Simulation summary

[AM05] rhombohedral CoRu7 (#166) (remark: doubtful: it includes the strain energy of another functional's geometry): formation energy = 0.4 eV per atom
[SevenNet-0 (machine-learned potential)] CaRuO4 (I41/a) (remark: not the ground state): formation energy = -1.7 eV per atom
[DFT-r2SCAN] rhombohedral Zn4Mg3S5Se2 (#160): formation energy = -1.2 eV per atom
[DFT-HSE06] orthorhombic HgCd2SSe2 (#36): formation energy = -0.6 eV per atom
[DFT (LDA)] trigonal Al2TaHf3C2 (#164), P-3m1 ordering, 17% unlike pairs (remark: doubtful: it includes the strain energy of another functional's geometry): formation energy = -0.7 eV per atom
[BEEF-vdW] tetragonal PdNi11Nb2Ca2 (#139) (remark: doubtful: it includes the strain energy of another functional's geometry): formation energy = -0.1 eV per atom
[mBEEF] monoclinic Ni4Fe3V2 (#12) (remark: doubtful: it includes the strain energy of another functional's geometry): formation energy = -0.2 eV per atom
[DFT-PBEsol] monoclinic Ti3ZrSi3Ge (#6): formation energy = -0.8 eV per atom
[DFT-PBEsol] Ni2AuIn4 (R-3m): formation energy = -0.1 eV per atom
[MS0] tetragonal PtCoTi4 (#123): formation energy = -0.6 eV per atom
[DFT-HSE06] hexagonal Co2B (#194): formation energy = 0.1 eV per atom
[r²SCAN+rVV10] tetragonal Bi2Cd4O (#139) (remark: doubtful: it includes the strain energy of another functional's geometry): formation energy = -0.2 eV per atom
[DFT (LDA)] cubic TaB12 (#225): formation energy = 0.0 eV per atom
[DFT-PBEsol] monoclinic PtPd5Y2Si (#8): formation energy = -1.0 eV per atom
[MS-PBEl] SrBa3Au4 (P3m1): formation energy = -0.7 eV per atom
[r²SCAN+rVV10] triclinic InC4O2F2 (#2) (remark: doubtful: it includes the strain energy of another functional's geometry): formation energy = -0.9 eV per atom